Simulation summary

## Ruddlesden-Popper Sr$_{2}$HfO$_{4}$, biaxially strained by +0.8% in the (100) plane
PBE results
E$_{strain}$: 1.558 meV atom⁻¹
average of the two in-plane principal stresses (tension taken as positive): 2.198 GPa

## In$_{5}$GaTe$_{4}$Se$_{2}$, 2D sheet, biaxially strained in plane by +2%
PBEsol results
E$_{strain}$: 4.828 meV atom⁻¹
mean in-plane stress (σ$_{xx}$ + σ$_{yy}$)/2 (negative in compression): 1.181 N/m

## Pt4Ge3Si3 (space group P-6m2), +3% uniaxial strain along [11-20]
PET-OMAD-S (machine-learned potential) results
E$_{strain}$: 3.658 meV atom⁻¹
uniaxial stress (tension positive): 2.272 GPa

## CaFCl (space group P6$_{3}$/mmc), biaxially strained by +1% in the (11$\bar{2}$0) plane
PBE+D3(BJ) results
E$_{strain}$: 0.813 meV atom⁻¹
average of the two in-plane principal stresses (tension taken as positive): 0.676 GPa

## Sc$_{2}$AlN$_{3}$ (space group C2/m), uniaxial strain ∥ [100]: -4.5%
PBEsol results
E$_{strain}$: 29.45 meV atom⁻¹
uniaxial stress (tension positive): -20.16 GPa

## TaW (space group Cmme), +1% biaxial strain in the (100) plane
EAM (force field) results
E$_{strain}$: 3.821 meV atom⁻¹
average of the two in-plane principal stresses (tension taken as positive): 3.637 GPa

## CoAgCu (space group P3m1), [11$\bar{2}$0], [0001] shear strain component = +3%
PET-OMat-S (machine-learned potential) results
E$_{strain}$: 1.411 meV atom⁻¹
stress in shear: 1.100 GPa

## Ir$_{2}$Co$_{5}$Ni (space group C2/m), +1.6% strain along [100], no Poisson relaxation
MACE-MPA-0 (machine-learned potential) results
E$_{strain}$: 3.855 meV atom⁻¹
uniaxial stress (tension positive): 6.229 GPa

## InGa$_{2}$AlSb$_{4}$ (space group Pmm2), uniaxial strain ∥ [100]: -1.5%
PBEsol results
E$_{strain}$: 1.575 meV atom⁻¹
uniaxial stress (tension positive): -1.132 GPa

## trimolybdenum phosphide (space group I$\bar{4}$2m), uniaxial strain ∥ [100]: -1.6%
MACE-MPA-0 (machine-learned potential) results
E$_{strain}$: 1.700 meV atom⁻¹
uniaxial stress (tension positive): -2.441 GPa

## Ge$_{9}$Si$_{5}$ (space group R3m), biaxially strained by +0.8% in the (0001) plane
PBEsol results
E$_{strain}$: 1.579 meV atom⁻¹
average of the two in-plane principal stresses (tension taken as positive): 1.481 GPa

## Cd$_{2}$SeTe (space group P3m1), ε$_{biax}$ = +3% in the (0001) plane, all other strains zero
bond-order (force field) results
E$_{strain}$: 17.13 meV atom⁻¹
average of the two in-plane principal stresses (tension taken as positive): 2.755 GPa